crystal, system, method, remark, result
non-crystalline In-Ga oxide of metal composition In:Ga = 3:1, metal atom (of those within 4 Å) whose 1s level changes most at interstitial H (charge +1), r2SCAN ΔSCF, "not checked against measurements; a learned potential made the glass; without the cell's charged background, about 0.2 eV higher per unit of positive charge; some sites include a lasting rearrangement of the glass", "average In 3d chemical shift at 25 indium sites from the mean indium binding energy in the defect-free film 0.19 eV; minimum In 3d core-level binding-energy shift over 25 In sites (relative to the In mean in the defect-free film) -0.44 eV; In 3d binding energy minus its mean over In atoms in the defect-free film, highest of 25 sites where the atom in question is In 0.75 eV; ΔE_B(In 3d) relative to the In average in the defect-free film (mean of the 8 sites coordinated to 5 O) 0.25 eV; ΔE_B(In 3d) relative to the In average in the defect-free film (mean of the 15 sites coordinated to 6 O) 0.13 eV"
amorphous phase of In-Ga-Zn-O with 2:1:2 cation stoichiometry, "In atom (with a share of the trapped electrons; neighbours O at 2.17, 2.21, 2.28, 2.29 and 2.33 Å; nearest metal In at 2.84 Å; 3.04 Å from the defect) at interstitial H (charge -1; as a hydroxyl; nearest metals Zn at 2.5 Å, In at 2.7 Å, In at 2.8 Å, In at 3.0 Å and Zn at 3.1 Å)", HSE06 ΔSCF on r2SCAN geometries, "not checked against measurements; a learned potential made the glass; metals trap two of the electrons, and in HSE06 such forms are almost never as stable as charge +1; includes a lasting rearrangement of the glass; without the cell's charged background, about 0.2 eV higher per unit of positive charge", In 3d core-level binding energy shift relative to the In average in the defect-free film 0.01 eV
amorphous HfO2 on amorphous InGaZnO4, In atom (bonded to 4 O at 2.03 to 2.12 Å; 3.4 Å from the defect's centre; 5.6 Å into the amorphous InGaZnO4 from the other interface) at an O vacancy (charge +2; 6.3 Å into the amorphous InGaZnO4 from the interface) in a stack, r2SCAN ΔSCF on HSE06 geometries, atoms' shifts narrowly missed their lab check; one small model of the interface; includes a wider rearrangement of the stack; atoms move off their sites, XPS binding-energy shift of In 3d from the same atom's defect-free value 0.83 eV
amorphous phase of In-Ga-Zn-O with 3:2:1 cation stoichiometry, "In atom (neighbours O at 2.05, 2.06, 2.15, 2.18 and 2.28 Å; nearest metal Ga at 2.86 Å; 2.43 Å from the defect) at an O vacancy (charge +2; the missing O was bonded to 4 In; nearest metals In at 2.3 Å, In at 2.4 Å, In at 2.6 Å, In at 2.7 Å and Ga at 3.3 Å)", r2SCAN ΔSCF, "not checked against measurements; a learned potential made the glass; the structure isn't a minimum in HSE06; without the cell's charged background, about 0.2 eV higher per unit of positive charge", In 3d core-level binding energy shift relative to the In average in the defect-free film 0.53 eV
non-crystalline In-Ga oxide of metal composition In:Ga = 2:1, "In atom (neighbours O at 2.08, 2.10, 2.20 and 2.25 Å; H at 1.79 Å; nearest metal In at 3.17 Å; 1.79 Å from the defect) at interstitial H (charge -1; as H on metal; nearest metals In at 1.8 Å, In at 2.3 Å, Ga at 2.5 Å, In at 3.2 Å and Ga at 3.5 Å)", HSE06 ΔSCF on r2SCAN geometries, "not checked against measurements; a learned potential made the glass; usually not the lowest form at this charge; without the cell's charged background, about 0.2 eV higher per unit of positive charge", In 3d core-level binding energy shift relative to the In average in the defect-free film -0.62 eV
amorphous HfO2 on amorphous In3GaZn2O8, In atom (bonded to 1 H at 1.83 Å and 4 O at 2.02 to 2.19 Å; bonded to the added H; 1.3 Å into the amorphous In3GaZn2O8 from the interface) at an O vacancy with added 2 H (charge +2; 1.3 Å into the amorphous In3GaZn2O8 from the interface) in a stack, PBEsol ΔSCF on HSE06 geometries, atoms' shifts narrowly missed their lab check; one small model of the interface, "XPS binding-energy shift of In 3d from the same atom's defect-free value 0.39 eV; initial-state component of the In 3d CLS vs. the same atom in the defect-free cell 0.54 eV; In 3d chemical shift due to final-state effects, relative to the same atom in the defect-free system -0.15 eV"
amorphous phase of In-Ga-Zn-O with 2:3:1 cation stoichiometry, "In atom (with a share of the trapped electrons; neighbours O at 2.12, 2.19, 2.24 and 2.45 Å; nearest metal Zn at 2.67 Å; 4.18 Å from the defect) at interstitial H (charge -1; as a hydroxyl; nearest metals Ga at 2.3 Å, In at 2.8 Å, In at 2.8 Å, In at 2.9 Å and Ga at 2.9 Å)", LAK ΔSCF on r2SCAN geometries, "not checked against measurements; a learned potential made the glass; metals trap two of the electrons, and in HSE06 such forms are almost never as stable as charge +1; includes a lasting rearrangement of the glass; without the cell's charged background, about 0.2 eV higher per unit of positive charge", In 3d core-level binding energy shift relative to the In average in the defect-free film -0.01 eV
amorphous phase of In-Ga-Zn-O with 3:1:1 cation stoichiometry, "In atom (with a share of the trapped electrons; neighbours O at 2.09, 2.14 and 2.15 Å; nearest metal In at 2.89 Å; 2.1 Å from the defect) at an O vacancy holding one H (charge -1; as H on metal; the missing O was bonded to 4 In; nearest metals In at 2.1 Å, In at 2.1 Å, In at 2.5 Å, In at 2.6 Å and In at 2.8 Å)", LAK ΔSCF on r2SCAN geometries, "not checked against measurements; a learned potential made the glass; it may ionize in a larger cell; metals trap two of the electrons, and in HSE06 such forms are almost never as stable as charge +1; without the cell's charged background, about 0.2 eV higher per unit of positive charge", In 3d core-level binding energy shift relative to the In average in the defect-free film -0.93 eV